## palladium ditelluride (PdTe2) (space group Pnma, no. 62), neutral tellurium-site vacancy (site 2 of 2), 24-atom cell
HSE06 results
electronic density of states near the Fermi level (within about 0.4 eV): 0.391 states/eV per atom

## Ta2RuCoSi2 (11-20) (space group R-3m, no. 166), 7.8 Å film
PBEsol results
work function Φ: 4.53 eV

## HfZrAg (space group P4/nmm, no. 129)
HSE12 results
theoretical E_g: 0.00 eV

## Zr5BN4 (space group I4/m, no. 87), neutral zirconium-site vacancy (next to 1 B and 5 N), 30-atom cell, from the pure elements
HSE06 results
remark: doubtful: it includes the strain energy of another functional's geometry
formation energy: 4.63 eV